Crystal & Space group & System & Theory & Remark & Surface energy [J/m2] \\
\hline
BaZnPF & P4/nmm & (100) surface, 4.2 Å film & RPBE & doubtful: it includes the strain energy of another functional's geometry & 0.46 \\
(110)-oriented chalcopyrite silver gallium diselenide surface & - & 8.6 Å slab & DFT-PBE & - & 0.25 \\